DFT results

compound  space group  system  functional  remark  result
Fe3Si  Fm-3m  Be substituting for Si, 1 in 8  HSE  doubtful  net spin moment of the cell 65.9 μB
CaGeO3 perovskite  Pnma  P substituting for O (4-fold site), 1 in 24  WC  -  net spin moment of the cell 1 μB; largest spin moment on one atom 0.634 μB
ordered In0.875Ga0.125P0.625As0.375  P3m1  neutral phosphorus-site vacancy (site 2 of 5), supercell of 48 atoms  r²SCAN  doubtful  net spin moment of the cell 0.984 μB
Ga4 O7 Sr1  C2/c  substitutional titanium on the gallium site (site 1 of 2), 1 out of 8  r²SCAN  -  net spin moment of the cell 0.945 μB; largest spin moment on one atom 0.645 μB
As1 Fe1 O6 Sr2  I4/m  substitutional manganese on the iron site, 1 out of 4  r²SCAN  not the ground state  net spin moment of the cell 19 μB; largest spin moment on one atom 4.005 μB
nickel germanate  Fd-3m  substitutional vanadium on the germanium site, 1 out of 4  PBEsol+SOC  -  net spin moment of the cell 14.98 μB; largest spin moment on one atom 1.505 μB; largest orbital moment on one atom, in size 0.141 μB
Br1 Cl3 Ta1  Immm  neutral chlorine-site vacancy (1-fold site), supercell of 30 atoms  r2SCAN+D3(BJ)  -  net spin moment of the cell 1 μB; largest spin moment on one atom 0.320 μB
Ca3 O4 Zn1  Pmn21  substitutional nitrogen on the oxygen site (site 3 of 3), 1 out of 16  PBEsol+D3  -  net spin moment of the cell 1 μB; largest spin moment on one atom 0.793 μB
ordered Mg0.875Zn0.125O  Cm  neutral magnesium-site vacancy (site 6 of 7), supercell of 32 atoms  DFT-LDA  -  net spin moment of the cell 2 μB; largest spin moment on one atom 0.603 μB
LaFAt2  R3m  Te substituting for At (site 1 of 2), 1 in 14  rVV10  -  net spin moment of the cell 0.975 μB; largest spin moment on one atom 0.437 μB
Ga1 Li1 Se4 Zn2  I-42m  substitutional titanium on the gallium site, 1 out of 4  r2SCAN+D3(BJ)  -  net spin moment of the cell 1 μB; largest spin moment on one atom 0.858 μB
wolframite indium tantalate  -  substitutional molybdenum on the tantalum site, 1 out of 4  GGA-PBEsol  -  net spin moment of the cell 1 μB; largest spin moment on one atom 0.495 μB
N3 W1 Y1  Pm  substitutional carbon on the nitrogen site (site 2 of 3), 1 out of 21  GGA-PBEsol  -  net spin moment of the cell 1 μB; largest spin moment on one atom 0.306 μB
Ba2CuTeO6  C2/m  neutral Ba vacancy (12-fold site), 40-atom cell  N12  doubtful: the moment doesn't fit the electron count, so bands are partly filled on this k-mesh  net spin moment of the cell 2.2 μB; largest spin moment on one atom 0.668 μB
indium vanadate-I  -  substitutional mercury on the indium site (site 1 of 2), 1 out of 4  DFT-LDA  -  net spin moment of the cell 1 μB; largest spin moment on one atom 0.180 μB
L12 TaRh3  Pm-3m  substitutional chromium on the rhodium site, 1 out of 24  HSE  doubtful  net spin moment of the cell 2.151 μB